tetragonal CoIr$_5$ (P4/mmm) | r2SCAN+rVV10 | magnetization M 0.3 μ_B/atom
orthorhombic Cu$_2$O$_3$ (copper(III) oxide) (Fdd2) | WC | calculated E$_g$ 0.0 eV
tetragonal CuInGeS$_4$ (I-4), +3% (100) biaxial strain | DFT-PBEsol (remark: without LO-TO splitting) | highest optical phonon frequency at Γ 364 1/cm
tetragonal V$_2$NbFe (P4/mmm) | DFT-PBEsol | mean atomic volume 13 Å^3/atom